Calculations on Na3BiS3 in R3c with DFT (PBE) yield a rigidity modulus of 10.9 GPa and a Young modulus of 28 GPa.
With DFT (PBE), we obtain for Nb7Sb in P4/mmm a rigidity modulus of 39 GPa and a Young modulus of 108 GPa.
Calculations on Ta2RuB2 in P4/mnc with DFT (PBE) yield a rigidity modulus of 163 GPa and a Young modulus of 412 GPa.
With DFT (PBE), we obtain for PrFe4Si2 in Cmmm a rigidity modulus of 77.2 GPa and a Young modulus of 185 GPa.